rhombohedral Ga₄Ag₂PdBa in R3̄m, rhombohedral by r²SCAN => CIELAB lightness L* 81, CIELAB a* 2, CIELAB b* (+ yellow, − blue) 3, C* value in CIELAB color space 4
monoclinic Sc₄GeSbTe₂ in P2/m, monoclinic by r²SCAN => 3d orbital population per Sc atom (occupied states) 1.8, occupied Sc 3d band centre relative to E_F -2.64 eV, 4s orbital population per Ge atom (occupied states) 1.5, occupied Ge 4s band centre relative to E_F -8.61 eV, 4p orbital population per Ge atom (occupied states) 3.5, occupied Ge 4p band centre relative to E_F -2.16 eV